Calculated properties

triclinic C$_{15}$H$_{14}$F$_{2}$O$_{3}$S (P$\bar{1}$, triclinic) | r²SCAN+rVV10 | S 3p electron count per atom (filled states): 1.4 | occupied S 3p band centre relative to the VBM: -7.09 eV | F 2p electron count per atom (filled states): 5.3 | occupied F 2p band centre relative to the VBM: -5.72 eV
Cs3Pb4F12 (Im-3m) | DFT-r2SCAN | F 2p electron count per atom (filled states): 5.7 | centre of gravity of the occupied F 2p states with respect to the Fermi energy: -3.33 eV
La3Pt4As2 (C2/m) | DFT-r2SCAN | As 4s electron count per atom (filled states): 1.5 | centre of gravity of the occupied As 4s states with respect to the Fermi energy: -11.48 eV | As 4p electron count per atom (filled states): 3.7 | centre of gravity of the occupied As 4p states with respect to the Fermi energy: -3.50 eV
La2Cu7In3 (P2/m) | DFT-r2SCAN | La 5d electron count per atom (filled states): 2.4 | centre of gravity of the occupied La 5d states with respect to the Fermi energy: -2.15 eV | La 4f electron count per atom (filled states): 0.2 | centre of gravity of the occupied La 4f states with respect to the Fermi energy: -1.83 eV | Cu 3d electron count per atom (filled states): 9.7 | centre of gravity of the occupied Cu 3d states with respect to the Fermi energy: -2.99 eV
tetragonal AgPd$_{8}$ (I4/mmm, tetragonal) | DFT-r2SCAN | Pd 4d electron count per atom (filled states): 9.3 | centre of gravity of the occupied Pd 4d states with respect to the Fermi energy: -2.38 eV | Ag 4d electron count per atom (filled states): 9.8 | centre of gravity of the occupied Ag 4d states with respect to the Fermi energy: -4.16 eV
monoclinic Hg$_{2}$K$_{3}$O$_{6}$Sb (C2/m, monoclinic) | DFT-r2SCAN | K 3p electron count per atom (filled states): 5.9 | occupied K 3p band centre relative to the VBM: -12.73 eV | Hg 5d electron count per atom (filled states): 9.8 | occupied Hg 5d band centre relative to the VBM: -5.71 eV | Sb 5s electron count per atom (filled states): 0.8 | occupied Sb 5s band centre relative to the VBM: -7.64 eV
hexagonal CuGaZr (P6$_{3}$/mmc, hexagonal) | DFT-r2SCAN | Ga 4p electron count per atom (filled states): 2.4 | centre of gravity of the occupied Ga 4p states with respect to the Fermi energy: -3.35 eV
triclinic Fe$_{4}$Ni$_{3}$O$_{24}$P$_{6}$ (P$\bar{1}$, triclinic) | r²SCAN+U | Ni 3d electron count per atom (filled states): 8.2 | occupied Ni 3d band centre relative to the VBM: -2.48 eV | Fe 3d electron count per atom (filled states): 5.6 | occupied Fe 3d band centre relative to the VBM: -5.84 eV | P 3p electron count per atom (filled states): 1.0 | occupied P 3p band centre relative to the VBM: -5.31 eV
TaVWMo (F-43m) | DFT-r2SCAN | Ta 5d electron count per atom (filled states): 4.1 | centre of gravity of the occupied Ta 5d states with respect to the Fermi energy: -2.06 eV | V 3d electron count per atom (filled states): 3.9 | centre of gravity of the occupied V 3d states with respect to the Fermi energy: -1.35 eV | W 5d electron count per atom (filled states): 5.0 | centre of gravity of the occupied W 5d states with respect to the Fermi energy: -2.32 eV
monoclinic Li$_{3}$PuSc$_{2}$Te$_{6}$ (C2/m, monoclinic) | r²SCAN+rVV10 | Sc 3d electron count per atom (filled states): 1.6 | occupied Sc 3d band centre relative to the VBM: -2.32 eV | Pu 6d electron count per atom (filled states): 2.2 | Pu 5f electron count per atom (filled states): 5.4 | occupied Pu 5f band centre relative to the VBM: -0.78 eV | Te 5s electron count per atom (filled states): 1.7
tetragonal Nb$_{2}$NiRh (I4/mmm, tetragonal) | DFT-r2SCAN | Nb 4d electron count per atom (filled states): 4.2 | centre of gravity of the occupied Nb 4d states with respect to the Fermi energy: -2.46 eV | Ni 3d electron count per atom (filled states): 8.8 | centre of gravity of the occupied Ni 3d states with respect to the Fermi energy: -2.07 eV | Rh 4d electron count per atom (filled states): 8.2 | centre of gravity of the occupied Rh 4d states with respect to the Fermi energy: -3.21 eV
monoclinic C$_{12}$H$_{8}$N$_{2}$O$_{4}$Pd (P2$_{1}$/c, monoclinic) | r²SCAN+rVV10 | N 2p electron count per atom (filled states): 3.4 | occupied N 2p band centre relative to the VBM: -5.66 eV | H 1s electron count per atom (filled states): 0.7 | occupied H 1s band centre relative to the VBM: -6.30 eV | Pd 4d electron count per atom (filled states): 8.6 | occupied Pd 4d band centre relative to the VBM: -1.88 eV